Simulation summary

rev-vdW-DF2 predicts that the band of the umbrella of GeH3 bonded to Si (one mode per cell) at the reacting site after the step GeH4(g) → GeH3* + H* (at the two atoms of one dimer (bare Si and bare Sn)) on silicon (001) (clean, 2x1 reconstruction) (slab model with a cell area of 2.4 nm²) (remark: the product may have lower forms) has a harmonic frequency ω of 736 cm-1.
r2SCAN+rVV10 gives a gain peak (mostly the umbrella of CH3 bonded to Mo and Si) in the infrared difference spectrum (after less before, reacting groups only, field normal to the surface, 20 cm-1 line width) of the step SiMe3(NMe2) → SiMe3* + NMe2* on adsorbate-free Mo(110) (slab model with a cell area of 1.1 nm²) (remark: such values missed their lab check in r2SCAN+rVV10; the product may have lower forms) a harmonic frequency ω of 1340 cm-1.
HSE06 at r2SCAN's lattice predicts that a complex of a substitutional C impurity at the O site and a substitutional Sr impurity at the Zr site (C_O–Sr_Zr) in monoclinic zirconia (charge +2, at a 3-fold site of O, C1 symmetry, local vibrational mode: the 2nd highest of 3, an asymmetric O-C-O stretch) (remark: its lab check passed, but had no case like this; the structure may be metastable in r2SCAN) has a harmonic frequency ω of 1267 cm-1.
HSE06 at r2SCAN's lattice gives interstitial H in ZrSiO4 [I41/amd] (charge +1, C1 symmetry, local vibrational mode: the highest of 4, mainly a stretch of O-H) (remark: rough, as the stretch pulls hard on its neighbours) a harmonic frequency ω of 3284 cm-1.
PBEsol gives the band of the rock of CH3 bonded to C (mixed with the rock of CH2 bonded to C and N; the 3rd highest in wavenumber of 3 such; one mode per cell) at the reacting site after the step Hf(NEtMe)4 → Hf(NEtMe)3* + NEtMe* on bare β-Si3N4(0001) (1.5 nm² cell) (remark: such values missed their lab check in r2SCAN+rVV10; the product may have lower forms) a harmonic frequency ω of 761 cm-1.
r2SCAN+rVV10 predicts that the band of the bend of OH bonded to two Hf (the highest in wavenumber of 3 such; one mode per cell) at the reacting site after the step O-H* + HfCl4 → O-HfCl3* + HCl on hydroxylated monoclinic HfO2(-111), with 2.3 terminal OH and 2.3 bridging OH per nm² (1.3 nm² cell) (remark: such values missed their lab check in r2SCAN+rVV10; the product may have lower forms) has a harmonic frequency ω of 1093 cm-1 and a harmonic wavenumber ν̃ of the deuterated analogue (D instead of H) of 792 cm-1.
r²SCAN gives a complex of a substitutional Al impurity at the Ga site and a substitutional Be impurity at the Ga site (Al_Ga–Be_Ga) in gallium nitride (charge 0, Cs symmetry, local vibrational mode: the 2nd highest of 8) (remark: may lie within the host's longitudinal optical band) a harmonic frequency ω of 751 cm-1.
PBEsol predicts that the band of the rock of CH3 bonded to three Ru (the higher in wavenumber of 2 such; one mode per cell) at the reacting site after the step InMe3 → InMe2* + Me* on adsorbate-free Ru(0001) (slab model with a cell area of 1.0 nm²) (remark: such values missed their lab check in r2SCAN+rVV10; the product may have lower forms) has a harmonic frequency ω of 451 cm-1.
r2SCAN+rVV10 gives a gain peak (mostly the Si-O stretch of O bonded to Hf and Si) in the infrared difference spectrum (after less before, reacting groups only, field normal to the surface, 20 cm-1 line width) of the step O-H* + Hf(MeCp)2Me(OMe) → O-Hf(MeCp)Me(OMe)* + MeCpH on α-cristobalite SiO2(101) with 4.9 single silanols per nm² (1.6 nm² cell) (remark: such values missed their lab check in r2SCAN+rVV10; the product may have lower forms) a harmonic frequency ω of 1067 cm-1.
r²SCAN predicts that a complex of a substitutional B impurity at the Be site and a substitutional B impurity at the Be site (B_Be–B_Be) in wurtzite beryllium oxide (charge -1, C1 symmetry, local vibrational mode: the only one, shared by the defect's B and B) (remark: its lab check passed, but had no case like this) has a harmonic frequency ω of 1225 cm-1 and an ω_harm (¹¹B → ¹⁰B at both defect B atoms) of 1279 cm-1.
RPBE at r2SCAN's lattice predicts that a complex of a substitutional F impurity at the O site and a substitutional Ti impurity at the Hf site (F_O–Ti_Hf) in zircon-type hafnium silicate (charge 0, Cs symmetry, local vibrational mode: the only one, mainly a stretch of Si-F, in a phonon gap) (remark: its lab check passed, but had no case like this) has a harmonic frequency ω of 748 cm-1.
RPBE gives Cl on S's site next to O on S's site in 2H-MoS2 [P63/mmc] (2H polytype, at the measured lattice, charge 0, Cs symmetry, local vibrational mode: the 3rd highest of 3) (remark: may lie within the host's longitudinal optical band) a harmonic frequency ω of 483 cm-1.
rev-vdW-DF2 predicts that the band of the antisymmetric Mo-O stretch of O bonded to Ir and Mo (one mode per cell) at the reacting site before the step MoO2Cl* → MoO2* + Cl* (earlier: MoO2Cl2 dissociates at its bond to Cl) on bare Ir(111) (1.0 nm² cell) (remark: such values missed their lab check in r2SCAN+rVV10) has a harmonic frequency ω of 762 cm-1.
r²SCAN predicts that Al on In's site in bixbyite In2O3 [Ia-3] (charge 0, S6 symmetry, local vibrational mode: the only one, in a phonon gap) (remark: its lab check passed, but had no case like this) has a harmonic frequency ω of 281 cm-1.
rev-vdW-DF2 gives the band of the O-H stretch of weakly hydrogen-bonded OH bonded to two La (one mode per cell) at the reacting site before the step O-H* + MoO2Cl2 → O-MoO2Cl* + HCl on hydroxyl-covered (0001) facet of hexagonal-phase La2O3 (10.0 OH/nm²) (slab model with a cell area of 1.2 nm²) (remark: such values missed their lab check in r2SCAN+rVV10; one of several forms of this termination) a harmonic frequency ω of 3672 cm-1.
rev-vdW-DF2 gives the band of the S-H stretch of SH bonded to Ge (one mode per cell) at the reacting site before the step S-H* + HfCl4 → S-HfCl3* + HCl on Ge(100)-(2×1), with one SH and one H on each dimer, and every SH on the same side of the row (1.3 nm² cell) a harmonic frequency ω of 2543 cm-1.
PBEsol gives the band of the symmetric C-H stretch of CH3 bonded to N (6 modes per cell) at the reacting site after the step Hf(NMe2)4 → Hf(NMe2)3* + NMe2* on bare AlN(10-10) (slab model with a cell area of 0.9 nm²) (remark: the product may have lower forms) an intensity-weighted average harmonic wavenumber of 2863 cm-1.
r2SCAN+rVV10 predicts that the band of the bend of CH bonded to two C and Ru (the 2nd highest in wavenumber of 6 such; one mode per cell) at the reacting site after the step RuCp2 → Ru(C5H5)* + C5H5* on adsorbate-free Rh(111) (slab model with a cell area of 1.0 nm²) (remark: such values missed their lab check in r2SCAN+rVV10; the product may have lower forms) has a harmonic frequency ω of 1272 cm-1 and a harmonic wavenumber ν̃ of the deuterated analogue (D instead of H) of 999 cm-1.
PBEsol gives the band of the rock of CH3 bonded to N (mixed with the motion of the slab's own bonds; Al-N stretch of N bonded to Al and two C; the 4th highest in wavenumber of 4 such; one mode per cell) at the reacting site after the step SiMe3(NMe2) → SiMe3* + NMe2* on adsorbate-free Al(111) (slab model with a cell area of 1.1 nm²) (remark: such values missed their lab check in r2SCAN+rVV10; the product may have lower forms) a harmonic frequency ω of 356 cm-1.
rev-vdW-DF2 predicts that the band of the Ga-O stretch of O bonded to Ga and Si (mixed with the antisymmetric Si-Cl stretch of Cl bonded to Si; Si-Cl stretch of Cl bonded to Si; one mode per cell) at the reacting site after the step O-H* + Si2Cl6 → O-Si(SiCl3)Cl2* + HCl (SiCl3 = trichlorosilyl) on amorphous InGaZnO4 with 6.9 OH/nm² (slab model with a cell area of 1.2 nm²) (remark: such values missed their lab check in r2SCAN+rVV10; one small patch, and a learned potential made the glass; the product may have lower forms) has a harmonic frequency ω of 560 cm-1.
RPBE at r2SCAN's lattice predicts that a complex of a substitutional P impurity at the Te site and a substitutional P impurity at the Te site (P_Te–P_Te) in cadmium telluride (charge +1, C2v symmetry, local vibrational mode: the highest of 5, shared by the defect's P and P) has a harmonic vibrational frequency (64-site supercell, single k-point) of 451 cm-1.
r²SCAN gives a complex of a substitutional B impurity at the Mg site and a substitutional B impurity at the Mg site (B_Mg–B_Mg) in magnesium oxide (charge +2, Ci symmetry, local vibrational mode: the 7th highest of 8, shared by the defect's B and B) (remark: its lab check passed, but had no case like this) a harmonic frequency ω of 761 cm-1 and an ω_harm (¹¹B → ¹⁰B at both defect B atoms) of 783 cm-1.
r²SCAN predicts that P on In's site next to P on In's site in zinc-blende InP [F-43m] (charge -2, C1 symmetry, local vibrational mode: the 7th highest of 10 found about its light atoms, mostly of atoms other than the defect's P and P, in a phonon gap) (remark: its lab check passed, but had no case like this; further local modes may be missing) has a harmonic frequency ω of 267 cm-1.
RPBE at r2SCAN's lattice gives a complex of a substitutional P impurity at the Si site and a substitutional Ti impurity at the Si site (P_Si–Ti_Si) in 4H-silicon carbide [P6_3mc, #186] (4H polytype, charge 0, C1 symmetry, local vibrational mode: the only one, mostly of atoms other than the defect's P, in a phonon gap) (remark: its lab check passed, but had no case like this) a harmonic frequency ω of 667 cm-1.
r²SCAN gives a complex of a substitutional N impurity at the As site and a substitutional Si impurity at the As site (N_As–Si_As) in gallium arsenide (charge -1, Cs symmetry, local vibrational mode: the 4th highest of 6) a harmonic frequency ω of 395 cm-1 and a harmonic frequency with the defect's ²⁸Si replaced by ³⁰Si of 384 cm-1.
r2SCAN+rVV10 predicts that the band of the antisymmetric N-C stretch of CH3 bonded to N (3 modes per cell) at the reacting site after the step O-H* + Hf(NMe2)4 → O-Hf(NMe2)3* + HNMe2 on Si0.5Ge0.5(100) with OH on the Si atom and H on the Ge atom of every dimer, alternating sides along the row (slab model with a cell area of 1.2 nm²) (remark: one random arrangement of the alloy; the product may have lower forms) has an intensity-weighted average harmonic wavenumber of 1184 cm-1.
r²SCAN predicts that a complex of a substitutional N impurity at the Se site and a Se vacancy (N_Se–V_Se) in zinc selenide (charge +1, Cs symmetry, local vibrational mode: the highest of 4, mainly a stretch of Zn-N) (remark: the structure may be metastable in r2SCAN) has a harmonic frequency ω of 609 cm-1, a harmonic vibrational frequency (64-site supercell, single k-point) of 613 cm-1 and a harmonic vibrational frequency with the defect's ¹⁴N replaced by ¹⁵N of 590 cm-1.
RPBE at r2SCAN's lattice predicts that a complex of a substitutional N impurity at the O site and a substitutional N impurity at the O site (N_O–N_O) in rutile germanium dioxide (charge -1, C1 symmetry, local vibrational mode: the highest of 2) (remark: its lab check passed, but had no case like this) has a harmonic frequency ω of 929 cm-1.